compound & symmetry & system & functional & remark & result \\
\hline
IrAl & Pm-3m & F at a vacancy trap on the Al sublattice, F coordinated by 8 Ir and 6 Al, vacancy formation energy included, F referenced to F$_2$ gas and removed Al to elemental Al & r2SCAN & not checked against measurements; the real crystal is probably full of vacancies, unlike this ideal one & E$_{sol}$ (no ZPE) 1.47 eV; ZPE-corrected solution energy 1.48 eV \\
one Ir adatom on strained Ta(110) (ε$_{xx}$ = ε$_{yy}$ = +1.5%) & - & - & RPBE & the same calculation in r2SCAN+rVV10 missed its lab check on metal adatoms & adatom binding energy relative to the free atom (negative = bound) -7.630 eV \\
Cl-passivated Ge(001)-(2×1) & - & reaction SiH4(g) + Cl* → H* + SiH3Cl(g) (exchange with a surface group; the two bonds swap partners) at a surface Ge atom, 2.56 nm² surface cell & ωB97M-V//r²SCAN+rVV10 & not checked against measurements & E$_a$ from the adsorbed state 1.28 eV; apparent activation energy (TS relative to the separated reactants) 1.11 eV; activation energy of the reverse reaction starting from the adsorbed products 1.68 eV; max(E$_j$ − E$_i$) over all states i and later states j of the reaction path, including the desorbed state 1.28 eV \\
sigma 13 symmetric [001] tilt grain boundary on the (510) plane of face-centred cubic Ir & - & - & PBEsol + Landauer transport & the same calculation in r2SCAN missed its lab check & AR 0.542 fΩ m²; mean electron reflectance 52.6 %; areal Landauer conductance 0.9703 ×10¹⁵ S/m² \\
β-trisilicon tetranitride & P6$_3$/m & In-for-Si substitution, 1×10²⁰ cm⁻³ of defects in the -1 charge state, neglecting phonon-carrier scattering & HSE06 (partly with r²SCAN force constants) + T-matrix and Boltzmann transport & the same calculation in r2SCAN missed its lab check on dopants that give free carriers; the defect's scattering is probably a little low; may not be converged in the phonon mesh; this method makes the pure crystal's conductivity far too high & in-plane (⊥ c) lattice thermal conductivity at 300 K 50.3 W m⁻¹ K⁻¹; lattice thermal conductivity along the c axis at 300 K 89.6 W m⁻¹ K⁻¹ \\
In-Ga-Zn oxide (amorphous, 1:1:4 metal atomic ratio) & - & Zn atom (bonded to 4 O; 3.49 Å from the defect) at an O vacancy holding one H (charge -1; as H on metal; the missing O was bonded to 1 In and 3 Zn; nearest metals Ga at 1.5 Å, In at 1.8 Å, Zn at 2.5 Å, Zn at 2.6 Å and Zn at 3.3 Å) & HSE06 on r²SCAN geometries & such values missed their lab check; a learned potential made the glass; metals trap two of the electrons, and in HSE06 such forms are almost never as stable as charge +1 & ⁶⁷Zn NQCC (C_Q) 14.1 MHz \\
a-SiO$_2$ slab with 4.1 surface OH per nm² & - & reaction O-H* + MoCp2H2 → O-MoH2(C5H5)* + CpH (MoCp2H2 = bis(cyclopentadienyl)dihydridomolybdenum), 1.45 nm² supercell & ωB97M-V//r²SCAN+rVV10 & r2SCAN+rVV10 missed its lab check on barriers; one patch of a glass that a learned potential made; the reference surface relaxed to a lower form; the slab has a lower form & apparent barrier (transition state vs. separated reactants) 0.25 eV \\
bare Mo(110) & - & reaction HfCl4 → HfCl3* + Cl* at a full inhibitor layer of pyridine (bound by pyridine → C5H4N* + ½ H2; 4.6 per nm²), 1.54 nm² cell, gas at 10 Pa & transition-state theory on optB88-vdW//r²SCAN+rVV10 & not checked against measurements; other bonds change too; the product can fall back, so it assumes a further step that takes 1 s; with estimated vibrations & log10(net TOF / s⁻¹) at 150 °C, without competing reactions -12.4; log10(net TOF / s⁻¹) at 250 °C, without competing reactions -12.6; log10(net TOF / s⁻¹) at 350 °C, without competing reactions -12.7 \\
solid Ti(C5Me5)(C6H13N2)(Me)2 (C6H13N2 has SMILES CCN=C(C)[N-]CC) & - & molecular crystal, space group P212121, 4 formula units per primitive cell, hypothetical packing copied from the Hf analogue & rev-vdW-DF2 & this method missed its lab check on differences between like compounds; this functional's sublimation energies depend on the pseudopotentials & static sublimation energy without vibrational contributions 118.3 kJ mol⁻¹; molar enthalpy of sublimation at T = 298 K, taken as the electronic sublimation energy minus 2RT 113.3 kJ mol⁻¹; ΔE (crystal → unrelaxed gas-phase molecules) 124.1 kJ mol⁻¹; energy change on relaxing an isolated molecule from its crystal geometry -5.9 kJ mol⁻¹ \\
amorphous In-Ga oxide (In:Ga = 1:1) & - & O atom (bonded to 3 In and 1 Ga; 2.69 Å from the defect) at an O vacancy holding two H (charge +2; as one H on metal and a hydroxyl; the missing O was bonded to 1 In and 2 Ga; nearest metals Ga at 1.6 Å, In at 2.1 Å, Ga at 2.7 Å, Ga at 3.0 Å and In at 3.2 Å) & HSE06 on r²SCAN geometries & such values missed their lab check; a learned potential made the glass; the sign means little, as η is near 1 & C_Q (e²qQ/h) of ¹⁷O 2.42 MHz \\
gas-phase dissociation SiMe(NMe2)3 → SiMe(NMe2)2 + NMe2 & - & - & ωB97M-V//ωB97X-D3(BJ) & not checked against measurements & BDE at 0 K 4.27 eV \\
Co(C$_2$H$_5$)Cl* + H* -> CoCl* + C$_2$H$_6$* on Al/Co-terminated CoAl (110) & - & - & harmonic transition-state theory on rev-vdW-DF2 & this method missed its lab check on barriers; the program warned about an electronic state; only an estimate, as no saddle converged & common logarithm of the rate constant of the forward reaction in s⁻¹ per site, at 200 °C and unit coverages 7.1; common logarithm of the rate constant of the forward reaction in s⁻¹ per site, at 300 °C and unit coverages 8.2; common logarithm of the rate constant of the forward reaction in s⁻¹ per site, at 400 °C and unit coverages 9.0; log10 of the site-normalized backward rate constant in s⁻¹ at unit coverages, 300 °C 7.7 \\
Cl_O defect in a-In-Ga-Zn-O with a cation ratio of In:Ga:Zn = 1:4:1 & - & O site with Ga, Zn and In neighbors at 1.91, 1.92 and 2.44 Å in the pristine host, Fermi level at the CBM, relative to ½Cl$_2$ and ½O$_2$ & HISS & a learned potential made the glass; not checked against measurements; one site in one model & energy of formation for charge state +1 1.77 eV \\
formation of [MoO(OH)$_2$(H$_2$O)$_3$]⁺ by H⁺-coupled single-electron reduction of [MoO$_2$(OH)(H$_2$O)$_3$]⁺ in water & - & - & ωB97M-V/SMD//B3LYP-D4 with 12 explicit outer waters & the method's mean absolute error on like measurements is 0.19 V & standard redox potential (vs. SHE) 0.33 V \\
Si (elemental silicon) & - & Sc interstitial, charge +1, spin 1, about C3v symmetry, nucleus: Si with 4 Si at 2.32 to 2.49 Å and 1 Sc at 2.51 Å, 2.51 Å from the atom with the most spin, mean of 3 alike & DD-PBE0 on HSE06 geometries & the ground state is unsure & local spin population from Voronoi analysis 0.043 electrons \\
gaseous MoOCl & - & 10 Pa in 100 Pa of N2 & unimolecular rate theory on ωB97M(2)//PBE0-D3(BJ) & the same calculation in ωB97M-V missed its lab check on main-group rates & common logarithm of the upper bound to the total one-step unimolecular thermal decomposition rate in s⁻¹ at 100 °C -55.3; common logarithm of the upper bound to the total one-step unimolecular thermal decomposition rate in s⁻¹ at 200 °C -41.6; common logarithm of the upper bound to the total one-step unimolecular thermal decomposition rate in s⁻¹ at 300 °C -32.7; common logarithm of the upper bound to the total one-step unimolecular thermal decomposition rate in s⁻¹ at 400 °C -26.4 \\
gas-phase reaction BH2(NEtMe) → BH2 + NEtMe & - & - & PBE0-D3(BJ) & - & d(B-N) to the leaving ligand in the reactant 1.384 angstrom; Wiberg-Mayer bond order to the leaving group (total) 1.46; relaxed force constant of the bond that breaks 691 N/m; Σq_Bader over the atoms of the leaving ligand, reactant state -0.69 e; non-ZPE-corrected dissociation energy to fragments in their unrelaxed geometries 575 kJ mol⁻¹ \\
aqueous Si-Si bond oxidation reaction Si(SiH$_3$)$_2$F-SiH$_3$ + H$_2$O$_2$ (cluster model of silicon) & - & stepwise oxidative pathway, 1 M etchant, 3 added explicit waters & r²SCAN-D4/SMD//B3LYP-D4 & this method missed its lab check & Gibbs free energy barrier at 25 °C (largest rise from the reactants or any preceding minimum) 41.5 kJ mol⁻¹; log10 of the Eyring rate constant per bond (s⁻¹) at 25 °C and 1 M etchant 5.5 \\
ZrSiO$_4$ (zirconium(IV) silicate) & I4$_1$/amd & P-for-Si substitution & r2SCAN & - & QTAIM charge of the P atom with the defect in the +1 charge state 3.91 e; QTAIM charge of the P atom with the defect in the -1 charge state 2.38 e \\
aqueous Ga–O bond breaking by the OH⁻ ion in a silicate of gallium modeled as the cluster [Ga(OH)$_3$-OSi(OH)$_3$]⁻ & - & with 3 extra water molecules treated explicitly, 1 mol L⁻¹ etchant, via hydrolysis & LC-ωPBE-D3(BJ)/SMD//B3LYP-D4 & this method missed its lab check; continuum solvation is poor at so high a charge; includes the metal's uptake of water; the metal may hold too few waters; forms with a further bridge, which can be much lower, were left out & ΔG(separated reactants → reactant complex) at 25 °C 0.9 kJ mol⁻¹; activation free energy ΔG‡ for breaking the Ga-O bond at 25 °C (referenced to infinitely separated reactants) 41.2 kJ mol⁻¹; free energy of the product complex with respect to the isolated reactants at 25 °C 20.9 kJ mol⁻¹ \\
the reaction CH2C(NH2)NH2* → CH2C(NH)NH2* + H* on Ni/Si-terminated NiSi(111) & - & - & r²SCAN+rVV10//rev-vdW-DF2 & not checked against measurements & reaction energy for separately adsorbed reactants and products -0.55 eV \\
Pd_Te in free-standing monolayer 2H-MoTe$_2$ & - & - & r²SCAN+rVV10 & a lower bound, as the guest's own compounds aren't counted; not checked against measurements & energy of formation when neutral, molybdenum-rich, taking palladium from its fcc crystal 1.93 eV; energy of formation when neutral, tellurium-rich, taking palladium from its fcc crystal 2.26 eV \\
B2 ruthenium monoaluminide & Pm-3m & Rh-for-Al substitution & RPBE & not checked against measurements & relaxation volume 2.0 Å³; dE_f/dε for biaxial strain in the (001) plane, tension positive -26 meV/%; dE_f/dε (uniaxial stress ∥ [100], tensile ε > 0) -9 meV/% \\
acid hydrolysis of the Si–O bond in the SiO$_2$ cluster model SiF$_3$-OSi(OH)F$_2$ by aqueous H$_3$O⁺ & - & associative pathway, second alternative to the lowest one located, 3 additional explicit waters, etchant concentration 1 mol/L & ωB97M-V/C-PCM//B3LYP-D4 & this method missed its lab check; probably too high, as the hydronium must stay beside the bond & Gibbs free energy barrier at 25 °C (largest rise from the reactants or any preceding minimum) 95.5 kJ mol⁻¹ \\
am-Ga$_2$O$_3$ & - & Ga atom (neighbours O at 1.88, 1.91, 1.94, 1.95 and 2.06 Å; nearest metal Ga at 2.71 Å), non-defective cell, melt-quench realization 4 & r²SCAN ΔSCF & not checked against measurements; a learned potential made the glass & ΔBE(Ga 2p) relative to the Ga mean in the defect-free film 0.12 eV \\
substitutional S on the N site (S_N) in freestanding monolayer h-BN & - & - & r²SCAN+rVV10 with spin–orbit coupling & such values missed their lab check & (1+/0) defect level above the top of the valence band 2.69 eV; defect level ε(+1/0) with respect to the vacuum level -3.35 eV; (0/1-) defect level above the top of the valence band 4.30 eV; defect level ε(0/-1) with respect to the vacuum level -1.74 eV \\
a-InGaZnO$_4$ (low density, 5.53 g/cc) & - & Zn atom (bonded to 4 O; to 5 O without the defect; 2.62 Å from the defect) at interstitial H (charge +1; as a hydroxyl; nearest metals Zn at 2.5 Å, In at 2.6 Å, Zn at 2.6 Å, Ga at 2.7 Å and Zn at 2.9 Å) & LAK on r²SCAN geometries & such values missed their lab check; a learned potential made the glass; the structure isn't a minimum in HSE06; includes a lasting rearrangement of the glass & ⁶⁷Zn NQCC (C_Q) 19.0 MHz \\
diffusion of subsurface F toward the Rh(111) surface & - & 1.8 F atoms/nm², from its most stable site 2.15 to 4.3 Å deep to that on the surface & BEEF-vdW + harmonic transition-state theory on rescaled rev-vdW-DF2 geometries and vibrations & not checked against measurements; metastable, as a structure with a displaced host atom lies lower; a lower minimum on the inner side makes the barrier from there higher; the saddle leads to a state with a displaced host atom & log₁₀ rate constant (s⁻¹) at 200 °C -1.9; log₁₀ rate constant (s⁻¹) at 300 °C 0.7; log₁₀ rate constant (s⁻¹) at 400 °C 2.5 \\
free-standing (100) film of 6 cation layers cut from body-centred tetragonal (P42/mnm) GaN & - & 5.5 × 5.5 × 3.2 Å cell setting, 2×1 lateral supercell, uptake of 2 HF per 35 Å² of each surface & r²SCAN+rVV10 & not checked against measurements & mean bond length in cation plane 1 from each surface, averaged over both sides 1.925 angstrom; mean bond length in cation plane 2 from each surface, averaged over both sides 1.947 angstrom; mean bond length in cation plane 3 from each surface, averaged over both sides 1.946 angstrom \\
gas-phase dissociation OsCp2⁺ → OsCp + Cp⁺ & - & - & ωB97M-V//ωB97X-D3(BJ) & not checked against measurements; a structure keeps a stray imaginary mode & D(0 K) 8.27 eV \\
P42/nmc ZrO$_2$ containing 6.25 cation% Y, 3.12 cation% Si and compensating vacancies on 1.56% of O sites & - & zero stress, one Zr$_{29}$Y$_2$SiO$_{63}$ special quasirandom structure (SQS) & r²SCAN+rVV10 & not checked against measurements & smallest pseudocubic lattice constant 5.094 angstrom; intermediate edge length of the pseudocubic cell 5.115 angstrom; longest pseudocubic lattice parameter 5.192 angstrom \\
monoclinic zirconium(IV) oxide & - & oxygen–zirconium divacancy (Vac$_{\mathrm{O}}$–Vac$_{\mathrm{Zr}}$), charge -3, spin 1/2, on the O site with 3 Zr at a mean 2.09 Å, about C1 symmetry, nucleus: O with 2 Zr at 1.94 to 1.95 Å, 3.66 Å from the atom with the most spin & r²SCAN on HSE06 geometries & - & eQV_zz/h at the ¹⁷O nucleus 1.35 MHz; local spin population from Voronoi analysis 0.022 electrons \\